| Compound | Space group | Case | Theory | Remark | Result |
|---|---|---|---|---|---|
| TiRhPt | P63/mmc | - | r²SCAN | - | density of states within about 0.2 eV of the Fermi energy 0.681 states/eV per atom; direction-averaged Drude plasma frequency 3.580 eV; ω_p (basal plane) 3.137 eV; Drude ħω_p (c-axis component) 4.332 eV; direction-averaged ρλ 14.04 10⁻¹⁶ Ω m²; basal-plane resistivity scaling figure of merit (ρ_0λ) 20.47 10⁻¹⁶ Ω m² |
| TiWAl | I4mm | - | PBEsol | - | density of states within about 0.2 eV of the Fermi energy 1.044 states/eV per atom; average band velocity magnitude at E_F 2.319 10⁵ m/s; G_Hill 38.19 GPa; VRH-averaged elastic modulus E 106.5 GPa; elastic stiffness coefficient c11 203.8 GPa; elastic stiffness coefficient c12 202.9 GPa |
| MgTaIr2 | Fm-3m | - | PBEsol | - | density of states within about 0.2 eV of the Fermi energy 0.921 states/eV per atom; average band velocity magnitude at E_F 3.153 10⁵ m/s; direction-averaged Drude plasma frequency 4.609 eV; direction-averaged ρλ 9.144 10⁻¹⁶ Ω m² |
| Sn5Ge3 | P1 | - | HISS+SOC | - | density of states within about 0.2 eV of the Fermi energy 0.070 states/eV per atom |
| SnPb3C2Ge2 | Pmm2 | +1.6% biaxial strain in the (001) plane | optB88-vdW | - | density of states within about 0.2 eV of the Fermi energy 0.295 states/eV per atom |
| Pd7Li | Fm-3m | - | HSE06 | - | density of states within about 0.2 eV of the Fermi energy 1.164 states/eV per atom |
| TiMoSb | I4mm | - | r²SCAN | - | density of states within about 0.2 eV of the Fermi energy 0.895 states/eV per atom; average band velocity magnitude at E_F 3.786 10⁵ m/s; direction-averaged Drude plasma frequency 5.036 eV; ω_p (basal plane) 4.438 eV; Drude ħω_p (c-axis component) 6.057 eV; direction-averaged ρλ 9.421 10⁻¹⁶ Ω m² |
| Y2In | P63/mmc | -1.2% uniaxial strain along [1-100] | r2SCAN+SOC | - | density of states within about 0.2 eV of the Fermi energy 1.290 states/eV per atom; strain energy per atom 0.655 meV atom⁻¹; uniaxial normal stress (compression negative) -0.653 GPa |
| ScCo2Si2 | I4/mmm | - | PBEsol | - | density of states within about 0.2 eV of the Fermi energy 0.503 states/eV per atom; direction-averaged Drude plasma frequency 3.982 eV; ω_p (basal plane) 3.409 eV; Drude ħω_p (c-axis component) 4.933 eV; direction-averaged ρλ 13.77 10⁻¹⁶ Ω m²; basal-plane resistivity scaling figure of merit (ρ_0λ) 16.76 10⁻¹⁶ Ω m² |
| MgSb2 | Immm | - | HSEsol+SOC | - | density of states within about 0.2 eV of the Fermi energy 0.282 states/eV per atom |
| NbMoAgAl5 | Pmm2 | - | HSE06 | - | density of states within about 0.2 eV of the Fermi energy 0.258 states/eV per atom |
| MoNi4 | R-3m | - | PBEsol | doubtful | density of states within about 0.2 eV of the Fermi energy 1.596 states/eV per atom |